Computed values

PET-MAD-S 1.6 (machine-learned potential) gives K2SnCl6 in Fm-3m (+1.2% uniaxial strain along [110]) an energy relative to the unstrained cell of 0.281 meV/atom and a uniaxial stress, positive in tension of 0.261 GPa.

GGA-PBEsol predicts that NaSi2N3 in Cmc21 (-0.8% uniaxial strain along [010]) has an energy relative to the unstrained cell of 0.635 meV/atom and a uniaxial stress, positive in tension of -2.281 GPa.

MACE-MPA-0 (machine-learned potential) gives tetragonal YBaCuFeO5 in No. 99 (+3% uniaxial strain along [001]) (remark: doubtful: it relaxed to a cell whose proportions differ from the given one's by over 8%) an energy relative to the unstrained cell of 3.183 meV/atom and a uniaxial stress, positive in tension of 2.466 GPa.

r²SCAN+rVV10 gives rhombohedral ZnSiN2 in No. 160 (-3% biaxial strain in the (10-10) plane) an energy relative to the unstrained cell of 23.82 meV/atom and a mean in-plane stress, positive in tension of -12.66 GPa.

GGA-PBEsol gives CdGeP2 chalcopyrite (+1.5% uniaxial strain along [100], other dimensions held) an energy relative to the unstrained cell of 1.591 meV/atom and a uniaxial stress, positive in tension of 1.630 GPa.

GFN1-xTB (tight binding) gives trigonal ordered Si0.5Ge0.25Sn0.25 in No. 156 (-1.6% uniaxial strain along [11-20]) an energy relative to the unstrained cell of 1.621 meV/atom and a uniaxial stress, positive in tension of -1.226 GPa.

LDA predicts that rhombohedral ordered Mg0.5Hg0.5S in No. 160 (-1.2% biaxial strain in the (0001) plane) has an energy relative to the unstrained cell of 2.268 meV/atom and a mean in-plane stress, positive in tension of -1.241 GPa.

PET-OMat-S (machine-learned potential) gives tetragonal Tb-Co-Ga compound TbCoGa5 in No. 123 (+3.6% biaxial strain in the (100) plane, other dimensions held) an energy relative to the unstrained cell of 26.53 meV/atom and a mean in-plane stress, positive in tension of 6.067 GPa.

GFN1-xTB (tight binding) predicts that rhombohedral ordered In0.8Al0.2P in No. 160 (-2% uniaxial strain along [0001]) has an energy relative to the unstrained cell of 2.925 meV/atom and a uniaxial stress, positive in tension of -1.805 GPa.

GGA-PBE predicts that rock-salt TlBr (-1.2% uniaxial strain along [001]) has an energy relative to the unstrained cell of 0.614 meV/atom and a uniaxial stress, positive in tension of -0.434 GPa.

rigid-ion Morse (force field) gives hexagonal SiO2 in No. 180 (-1% uniaxial strain along [0001]) an energy relative to the unstrained cell of 0.443 meV/atom and a uniaxial stress, positive in tension of -1.012 GPa.

optB88-vdW gives SiSn in P63mc (-0.5% biaxial strain in the (0001) plane) an energy relative to the unstrained cell of 0.636 meV/atom and a mean in-plane stress, positive in tension of -0.710 GPa.